Computed values

PBEsol gives magnesioferrite (MgFe2O4) (remark: not the ground state) a density of 4.499 g/cm³, a mean distance to the nearest neighbour of 1.982 Å, a lattice constant a of 8.389 Å and a mean distance from the Fe site to its 6 nearest neighbours of 2.013 Å. As measured, it has a density of 4.5 g/cm³ (cubic) and a = 8.36 Å (spinel, inversion 0.90). r²SCANh predicts that Ge6Se5Te (C2/m) has a computed band gap of 0.5 eV. MACE-MPA-0 (machine-learned potential) predicts that Ta2CN (I4_1/amd) has a volume of 11 Å³ per atom. r2SCAN predicts that SnPtO4 (Cmmm) (+1.5% biaxial strain parallel to (100), zero out-of-plane strain) has a mean distance to the nearest neighbour of 2.024 Å, a shortest distance from Pt to its first shell of neighbours of 2.000 Å and a longest distance from Pt to its first shell of neighbours of 2.042 Å. LDA gives PbSn4HgSe6 (P2/m) a density of states within about 0.4 eV of the Fermi level of 0.265 states/eV per atom. HSE06 predicts that Rh5Zn4Al (P4/mmm) has a density of states within about 0.2 eV of the Fermi level of 0.300 states/eV per atom. LDA gives Mn2Au3 (I4/mmm) (+1% biaxial strain in the (001) plane) a net magnetic moment of 1.6 μB per atom. r2SCAN gives MgMn4Se2Te3 (I-4m2) a volume of 30 Å³ per atom.